Simulation summary

Q: What does rev-vdW-DF2 give for H2O2(ads) on Cu(111)?
A: The closest O(ads)–Cu(surf) contact is 2.23 Å, the longest O-H bond length in the adsorbate is 0.99 Å and the O-O bond length of the adsorbed species is 1.48 Å.